DFT results

| Crystal | Symmetry | Case | Method | Remark | Result |
|---|---|---|---|---|---|
| YLuSi2O7 | C2 | - | PBE | doubtful | hole mass (harmonic mean over directions) 2.646 m_e |
| BiMgSbSe4 | C2/m, monoclinic | - | PBE | - | calculated band gap 1.01 eV |
| Sn3N4 | P31c, trigonal | - | PBE | - | volume 17.4 Å³/atom |
| MoHfN2 | P-3m1, trigonal | - | PBEsol | doubtful | mean Fermi velocity 3.458 10⁵ m/s |
| Be2LiSiGe | P4/nmm, tetragonal | -1.5% (001) biaxial strain | PBEsol | doubtful | density of states within about 0.2 eV of the Fermi level 0.205 states/eV per atom |
| InBN2 | P3m1 | - | PBEsol | - | lowest optical phonon at the zone centre (negative if imaginary) 175.8 cm⁻¹ |
| Ir4CuFeSe8 | F-43m, cubic | +1% uniaxial deformation along [001] | HSE06 | not the ground state | net moment 0.36 μB/atom |
| TiSiC2 | R3m, rhombohedral | - | AM05 | - | hole mass (harmonic mean over directions) 1.363 m_e |